Simulation summary

In experiments on BeSiN2 (wurtzite, P63mc), the density is 3.24 g/cm³ (calculated from lattice parameters, X-ray). BeSiN2 (P-4m2) was studied in HSE06, where its computed smallest direct gap equals 4.92 eV and its ρ equals 3.29 g/cm^3.